Calculated properties

| Crystal | Case | Functional | Remark | ΔE of ligand uptake [eV] |
|---|---|---|---|---|
| Ir(111) with an adatom | reaction Ir(acac)* + Hacac(g) → Ir(acac)2* + 0.5 H2(g) at the added Ir atom (originally bonded to 3 Ir), 1.59 nm² cell | RPBE//r²SCAN+rVV10 | not checked against measurements | 1.67 |